{"compound": "MgGa2GeN4", "space_group": "Pm", "method": "DFT (PBEsol)", "bulk modulus [GPa]": 169}
{"compound": "AuAg", "space_group": "P-6m2", "method": "DFT (PBEsol)", "bulk modulus [GPa]": 145}